Computed values

Crystal; Space group; Theory; Average spacing between neighboring layers [angstrom]
HfSe4V; P2/m; PBE+D3(BJ); 5.923
WMo3SeTe7; Pm; PBE+D3(BJ); 13.25
CaCl6Mg2; C2/m; r2SCAN+D3(BJ); 5.777
SeSn2Te; P21/m; r2SCAN+rVV10; 5.981
BiGeSbTe4; P2/m; rev-vdW-DF2; 13.76
MoS2Se2Ta; Pm; PBE+D3(BJ); 6.043
MoSe4Ta; Cm; r2SCAN+rVV10; 6.402
BiSbSe3; Cm; PBE+D3(BJ); 9.126
O3Sn2Zn; P21/m; PBE+D3(BJ); 4.661
Sb4Se3Te3; Cm; r2SCAN+D3(BJ); 10.04
Bi4S3Te3; C2/m; PBE+D3(BJ); 9.721
Se4SnTi; P2/m; PBE+D3(BJ); 5.824